First-principles data

When an H atom (neighbours In at 1.72 Å (which has 4 O), Zn at 2.15 Å (4 O); nearest O at 2.29 and 2.68 Å) at an O vacancy holding one H (charge -1; as H on metal; the missing O was bonded to 3 In; nearest metals In at 1.6 Å, In at 1.9 Å, In at 2.1 Å, Zn at 3.0 Å and Zn at 3.3 Å) in amorphous InGaZnO4 of low density (4.75 g/cm³) is calculated with r²SCAN (remark: such values missed their lab check, which had only other elements; a learned potential made the glass; it may ionize in a larger cell; metals trap two of the electrons, and in HSE06 such forms are almost never as stable as charge +1), the quadrupole coupling C_Q of ²H is 0.071 MHz and the field-gradient asymmetry η is 0.03.